Computed values

Compound; Symmetry; Case; Functional; Calculated band gap at the surface [eV]
CaSb2F8; C2/m; (110) surface, ending in F over F and Sb; r2SCAN+rVV10; 4.77
Rb2Se5; P212121, No. 19; (0 0 1) surface, Rb-terminated, with Se beneath; r2SCAN+rVV10; 1.08